Computed values

HSEsol predicts that BiNbO6Zr (#33) has a calculated smallest direct gap of 4.27 eV, a calculated fundamental gap including spin–orbit effects of 3.99 eV, a density of 6.98 g cm⁻³ and a decomposition energy (negative if stable) of 44 meV atom⁻¹. HSE06 predicts that In2Ga2TeSe3Cl4 (P1) has a calculated smallest direct gap of 3.12 eV, a density of 3.81 g cm⁻³ and a decomposition energy (negative if stable) of 18 meV atom⁻¹. HSE06 gives BeRb2SnTe4 (#70) a calculated smallest direct gap of 1.63 eV and a calculated fundamental gap including spin–orbit effects of 1.45 eV. HSE06 gives AgAuCuTe6Y3 (#1) a calculated smallest direct gap of 1.65 eV, a density of 6.23 g cm⁻³ and a decomposition energy (negative if stable) of 29 meV atom⁻¹.